formula, symmetry, case, theory, average DOS within approximately ±0.2 eV of the Fermi level [states/eV per atom], E_strained − E_unstrained [meV per atom], mean biaxial stress (tension positive) [GPa]
AuAl₈, "I4/mmm, #139", "+1.5% (100) biaxial strain, out-of-plane dimension fixed", DFT (PBEsol), 0.342, 4.637, 2.921